Computed values

When the (110) surface plane of AgAl3 intermetallic (P4/nmm, No. 129) (6.1 Å thick film) is calculated with optB86b-vdW, the work function is 4.6 eV.
We ran r2SCAN+D3(BJ)+SOC on the (110) surface of Hf3ZrRh2 (P4/mmm) (9.2 Å film) and found that its work function is 3.9 eV.